| Formula | Symmetry | System | Functional | Remark | Result |
|---|---|---|---|---|---|
| A15 Nb3Si | Pm-3n | +0.5% uniaxial strain along [110] | PET-MAD-S 1.6 (machine-learned potential) | - | total energy per atom referenced to zero strain 0.226 meV per atom; uniaxial stress (+ tensile, − compressive) 0.860 GPa |
| ordered In0.25Al0.75P0.5Sb0.5 | R3m | +1.5% biaxial strain in the (0001) plane, other dimensions held | PET-OMat-S (machine-learned potential) | - | total energy per atom referenced to zero strain 4.965 meV per atom; mean in-plane stress σ_∥ (positive = tensile) 1.923 GPa |
| monoclinic CaGe2O5 | - | -2% uniaxial strain along [010] | DFT (LDA) | - | total energy per atom referenced to zero strain 3.774 meV per atom; uniaxial stress (+ tensile, − compressive) -5.481 GPa |
| InB3N4 | Cm | -1% biaxial strain in the (001) plane | SevenNet-l3i5 (machine-learned potential) | - | total energy per atom referenced to zero strain 2.184 meV per atom; mean in-plane stress σ_∥ (positive = tensile) -3.798 GPa |
| ScGaAlN3 | I4mm | +0.8% uniaxial strain along [001] | vdW-DF-C09 | - | total energy per atom referenced to zero strain 0.533 meV per atom; uniaxial stress (+ tensile, − compressive) 2.169 GPa |
| SnCuZr | P6_3mc | +1.5% biaxial strain in the (0001) plane | PET-OMAD-S (machine-learned potential) | - | total energy per atom referenced to zero strain 5.714 meV per atom; mean in-plane stress σ_∥ (positive = tensile) 3.271 GPa |
| double perovskite ScBa2SbO6 | - | +2.25% biaxial strain in the (001) plane, other dimensions held | PET-OMAD-S (machine-learned potential) | - | total energy per atom referenced to zero strain 13.89 meV per atom; mean in-plane stress σ_∥ (positive = tensile) 6.746 GPa |
| In2AlMg | I-4m2 | -1.5% biaxial strain in the (001) plane | hybrid DFT (HSE06) | doubtful | total energy per atom referenced to zero strain 3.216 meV per atom |
| zinc-blende AlP | F-43m | -1.6% biaxial strain in the (111) plane | DFT (r2SCAN) | - | total energy per atom referenced to zero strain 6.872 meV per atom; mean in-plane stress σ_∥ (positive = tensile) -3.414 GPa |
| Sn2ScLiO6 | R3 | +2.4% uniaxial strain along [0001], other dimensions held | DFT (r2SCAN) | - | total energy per atom referenced to zero strain 4.902 meV per atom; uniaxial stress (+ tensile, − compressive) 5.641 GPa |
| InSnF5 | Immm | +0.75% biaxial strain in the (001) plane | SevenNet-0 (machine-learned potential) | - | total energy per atom referenced to zero strain 0.837 meV per atom; mean in-plane stress σ_∥ (positive = tensile) 0.841 GPa |
| ScInN2 | P4/nmm | -0.75% biaxial strain in the (001) plane | DFT (PBEsol) | - | total energy per atom referenced to zero strain 1.607 meV per atom; mean in-plane stress σ_∥ (positive = tensile) -2.753 GPa |
| Ge2N2O | Cmc2_1 | +1% uniaxial strain along [010] | DFT (PBEsol) | - | total energy per atom referenced to zero strain 0.597 meV per atom; uniaxial stress (+ tensile, − compressive) 1.381 GPa |
| Mg3ZnO4 | Pmmm | +1.2% biaxial strain in the (001) plane | rigid-ion Morse (force field) | - | total energy per atom referenced to zero strain 2.886 meV per atom; mean in-plane stress σ_∥ (positive = tensile) 4.030 GPa |
| zinc-blende CdS | F-43m | +2.4% uniaxial strain along [111], other dimensions held | Stillinger-Weber (force field) | - | total energy per atom referenced to zero strain 5.356 meV per atom; uniaxial stress (+ tensile, − compressive) 2.845 GPa |
| TiHf2S5Se | Cm | +4.5% uniaxial strain along [100], other dimensions held | rVV10 | - | total energy per atom referenced to zero strain 4.869 meV per atom; uniaxial stress (+ tensile, − compressive) 1.388 GPa |
| CsAgSnCl6 | P312 | +2.25% shear strain between [11-20] and [1-100] | PET-MAD-S 1.6 (machine-learned potential) | - | total energy per atom referenced to zero strain 0.168 meV per atom; σ_shear 0.079 GPa |
| akimotoite (MgSiO3) | R-3 | +2.25% shear strain between [11-20] and [0001] | r²SCAN+D3(BJ) | - | total energy per atom referenced to zero strain 1.570 meV per atom; σ_shear 2.581 GPa |
| In4GaP2Sb3 | R3m | -2% biaxial strain in the (0001) plane | DFT (PBEsol) | - | total energy per atom referenced to zero strain 8.174 meV per atom; mean in-plane stress σ_∥ (positive = tensile) -2.278 GPa |
| hexagonal diamond Sn | - | -1.5% biaxial strain in the (0001) plane | MACE-MPA-0 (machine-learned potential) | - | total energy per atom referenced to zero strain 3.670 meV per atom; mean in-plane stress σ_∥ (positive = tensile) -1.126 GPa |
| Rb2Ca2SbBi | P4mm | -3% uniaxial strain along [100] | DFT (PBEsol) | - | total energy per atom referenced to zero strain 3.623 meV per atom; uniaxial stress (+ tensile, − compressive) -0.946 GPa |
| Heusler SnCo2Sc | - | -1.5% biaxial strain in the (001) plane | PET-OMat-S (machine-learned potential) | - | total energy per atom referenced to zero strain 4.999 meV per atom; mean in-plane stress σ_∥ (positive = tensile) -3.517 GPa |
| Cd5ZnSeS3Te2 | Cm | -3% biaxial strain in the (010) plane, other dimensions held | Stillinger-Weber (force field) | - | total energy per atom referenced to zero strain 22.14 meV per atom; mean in-plane stress σ_∥ (positive = tensile) -4.595 GPa |
| SrCaS2 | R-3m | +2% biaxial strain in the (10-10) plane | SCAN+rVV10 | - | total energy per atom referenced to zero strain 7.457 meV per atom; mean in-plane stress σ_∥ (positive = tensile) 2.271 GPa |
| PbTe | P6_3/mmc | +0.8% uniaxial strain along [11-20] | MS2 | - | total energy per atom referenced to zero strain 0.213 meV per atom; uniaxial stress (+ tensile, − compressive) 0.266 GPa |
| Ga3AlN3P | R3m | +1% biaxial strain in the (0001) plane | DFT (r2SCAN) | - | total energy per atom referenced to zero strain 2.906 meV per atom; mean in-plane stress σ_∥ (positive = tensile) 3.573 GPa |
| Al2Co3Ge2 | Immm | -0.5% biaxial strain in the (100) plane | CHGNet 0.3.0 (machine-learned potential) | - | total energy per atom referenced to zero strain 0.371 meV per atom; mean in-plane stress σ_∥ (positive = tensile) -0.950 GPa |
| ZrSe3 | P2_1/m | -1% uniaxial strain along [010] | GFN1-xTB (tight binding) | - | total energy per atom referenced to zero strain 0.715 meV per atom; uniaxial stress (+ tensile, − compressive) -0.951 GPa |
| HfZrS4 | P-3m1 | +2.25% biaxial strain in the (0001) plane, other dimensions held | DFT (LDA) | - | total energy per atom referenced to zero strain 10.38 meV per atom; mean in-plane stress σ_∥ (positive = tensile) 3.636 GPa |
| ordered CuGaSe1.5Te0.5 | C2 | +1.2% shear strain between [100] and [010] | DFT (PBEsol) | - | total energy per atom referenced to zero strain 0.410 meV per atom; σ_shear 0.481 GPa |
| ordered GaP0.2As0.8 | I-4m2 | +1.6% biaxial strain in the (001) plane, other dimensions held | DFT (r2SCAN) | - | total energy per atom referenced to zero strain 5.936 meV per atom; mean in-plane stress σ_∥ (positive = tensile) 2.580 GPa |
| In3BN3P | P3m1 | +1% biaxial strain in the (11-20) plane | N12 | - | total energy per atom referenced to zero strain 2.366 meV per atom; mean in-plane stress σ_∥ (positive = tensile) 2.783 GPa |